DFT results

| Crystal | Case | Method | Remark | Result |
|---|---|---|---|---|
| monoclinic hafnium(IV) oxide | F incorporated on the O sublattice (FO), charge 0, spin 1/2, on the O site with 3 Hf at a mean 2.08 Å, about C1 symmetry, nucleus: Hf with 7 O at 2.04 to 2.26 Å, 5.66 Å from the atom with the most spin | r2SCAN on HSE06 geometries | hardly checked against measurements for such a metal; the orbital term is left out, and may be large; the isotropic part lacks core polarization | isotropic hyperfine coupling constant of ¹⁷⁷Hf 15.8 MHz; ¹⁷⁷Hf anisotropic hyperfine parameter b (A∥ = a + 2b) -0.42 MHz |
| reaction cyclo[CH(Si)CHCHCHCH]* → (Cp)* + Si* on Si-terminated NbSi2(10-12) | - | rev-vdW-DF2 | the barrier may be too low, as DFT didn't follow the whole path | length of the breaking Si-C bond in the transition state 2.34 angstrom; magnitude of the TS imaginary frequency with the slab atoms held fixed 138 1/cm; net Bader charge of the adsorbate at the transition state -0.82 e; ΔE$_{ZPE}$‡ for the forward reaction -0.05 eV |